DFT results

- ordered InTe$_{0.5}$S$_{0.5}$ (100) surface (space group Pmn2$_1$, orthorhombic), 6.3 Å film: rev-vdW-DF2 E$_{vac}$ − E$_{CBM}$ 4.9 eV
- HAlO2, neutral O vacancy (3-fold site) in a sheet, 32-atom cell: WC (remark: doubtful) E$_{vac}$ − E$_{CBM}$ 1.0 eV
- InS (space group C2/m, monoclinic), sheet, 2 layers: HSE06@PBE E$_{vac}$ − E$_{CBM}$ 3.6 eV
- BeCl2 (space group P-3m1), sheet, 1 layer: rev-vdW-DF2 E$_{vac}$ − E$_{CBM}$ 1.9 eV